According to harmonic transition-state theory on r2SCAN+rVV10//rev-vdW-DF2, the reaction Mo(N(CH3)2)4* → Mo(N(CH3)2)3* + N(CH3)2* on Mo(110) precovered with 11.4 O per nm² (1.75 nm² cell) (remark: the same calculation in rev-vdW-DF2 missed its lab check on clean surfaces' barriers; includes a transfer of charge that depends on the cell, and is probably overstated; an adsorbed state may be short-lived; it may split as it lands; the layer has a lower arrangement that the search missed; the saddle has no imaginary mode on a rigid slab; the layer rearranges into a higher form than its reference, and a lower one may exist; getting through the layer probably has a higher barrier; may be too fast, as any rise to the separated fragments isn't counted) has a log10 of the forward rate constant in s⁻¹ (200 °C) of 5.7, a log10 of the forward rate constant in s⁻¹ (300 °C) of 6.0 and a log10 of the forward rate constant in s⁻¹ (400 °C) of 6.2. According to ωB97M-V//ωB97X-D3(BJ), the gas-phase electron-impact dissociative ionization MoHCl₄ + e⁻ → H⁺ + MoCl₄ + 2e⁻ (remark: not checked against measurements) has a thermochemical threshold energy at 0 K of 14.69 eV. According to DFT-r2SCAN, an O atom (bonded to 2 Ga and 1 Zn; 3.17 Å from the defect) at interstitial H (charge -1; as H on metal; nearest metals Ga at 1.7 Å, Ga at 1.8 Å, Ga at 2.5 Å, In at 2.8 Å and Ga at 3.2 Å) in amorphous InGaZnO₄ cooled from the melt at 270 K/ps (remark: such values missed their lab check; a learned potential made the glass; usually not the lowest form at this charge; includes a lasting rearrangement of the glass; the sign means little, as η is near 1) has a quadrupole coupling C_Q of ¹⁷O of -4.37 MHz and a field-gradient asymmetry η of 0.98. At the r2SCAN+rVV10 level, wurtzite AlN with Sc on 25% of the cation sites, with the dopants filling whole columns along c (stress-free, Al36Sc12N48 cell) shows a static permittivity perpendicular to c (at fixed strain) of 9.10 and a static permittivity along c (at fixed strain) of 11.77.